{"formula": "the reaction NH2* → NH* + H* on Rh(211) precovered with 9.4 NH per nm²", "case": "1.07 nm² cell", "xc": "optB88-vdW//rev-vdW-DF2", "remark": "the same calculation in rev-vdW-DF2 missed its lab check on clean surfaces' barriers", "energy barrier for the surface reaction from the adsorbed initial state [eV]": 1.72, "reverse barrier referenced to the products adsorbed separately [eV]": 0.82, "transition-state energy relative to that on the clean surface, both referenced to the gas phase [eV]": 1.25}
{"formula": "V_Ge near the GeO2/Ge(001) interface", "case": "3.5 Å into the Ge from interface 1, Ge coordination 4", "xc": "HISS", "remark": "one site in one model; shallow levels aren't counted; a nearby site is lower; a lower state of another sort isn't counted", "energetically favored charge state with E_F at the VBM of germanium [e]": -1, "defect charge state with the Fermi level at the Ge conduction band edge [e]": -2}
{"formula": "amorphous In-Zn-O with In:Zn = 1:1", "case": "O atom (of a hydroxyl; neighbours In at 2.07 Å (which has 5 O), In at 2.30 Å (6 O), In at 2.47 Å (6 O); H at 1.010 Å; 1.01 Å from the defect) at interstitial H (charge +1; as a hydroxyl; nearest metals In at 2.6 Å, Zn at 2.6 Å, In at 2.6 Å, In at 2.7 Å and In at 3.2 Å)", "xc": "r2SCAN", "remark": "such values missed their lab check; a learned potential made the glass", "electric quadrupole coupling constant C_Q of the O-17 nucleus [MHz]": 4.21, "quadrupolar asymmetry parameter η_Q": 0.56}
{"formula": "CsCl-type NiAl Σ75 (3 -4 0)/(2 -11 10) asymmetric grain boundary (52.2°) decorated with O interstitials", "case": "141 sites prescreened with a machine-learned potential, this one at rank 128 from the most stable, 0.81 solute atoms per square nanometre", "xc": "r2SCAN", "remark": "not checked against measurements; counted from an added atom in the bulk, though it's lower there on a host's site; may depend on the cell's size", "segregation energy from an interstitial site in bulk NiAl (negative if bound) [eV]": -0.13}
{"formula": "anatase titanium dioxide", "sg": "I41/amd, no. 141", "case": "point defect Mn_Ti, overall spin moment 4 μB when the defect charge is -1, 5 μB when it is -2", "xc": "r2SCAN", "remark": "one charge would lose its carrier to a band; this method missed its lab check", "double acceptor level (-/2-) above E_v [eV]": 2.64, "double acceptor level (-/2-) below E_c [eV]": -0.12}
{"formula": "HfO2", "case": "recoiling O atom, monoclinic baddeleyite structure, axes a < b < c, β = 99°, bonded to 3 Hf, 192-atom cell at 0 K, kicked along [0.28 -0.91 -1], 45° from pointing at a bonded neighbour, on a line that passes 0.3 Å from the O atom 2.5 Å ahead, one trajectory after a recoil of 39.1 eV", "xc": "PBEsol on r2SCAN geometries", "remark": "not checked against measurements", "stored energy E_stored of the displacement damage after structural relaxation [eV]": 4.86}
{"formula": "otherwise clean InP(111)A-2x2", "case": "reaction H* + H* → H2(g) (recombinative desorption) at two bonded surface atoms (In-H and P-H), 1.80 nm² supercell", "xc": "transition-state theory on ωB97M-V//r2SCAN+rVV10", "remark": "r2SCAN+rVV10 missed its lab check on barriers; a higher saddle may lie on the way", "log10 of k in 1/s for the activated step at a temperature of 400 °C": -0.3, "log10 of k in 1/s for the activated step at a temperature of 550 °C": 2.2, "log10 of k in 1/s for the activated step at a temperature of 700 °C": 3.9}
{"formula": "HF-induced Ge-Ge bond breaking in GeH2(GeH3)-GeH3 (a germanium cluster model) in water", "case": "1 M etchant, +6 explicit H2O, direct reaction, no adduct formed", "xc": "LC-ωPBE-D3(BJ)/SMD//B3LYP-D4", "remark": "this method missed its lab check", "Gibbs free energy of the reactant complex relative to the separated reactants at 25 °C [kJ mol⁻¹]": 20.6, "Gibbs energy of the transition state relative to the separated reactants (Ge-F forming, Ge-Ge breaking and H transfer, 25 °C) [kJ mol⁻¹]": 168.4, "ΔG_PC relative to isolated reactants (T = 25 °C) [kJ mol⁻¹]": 46.8}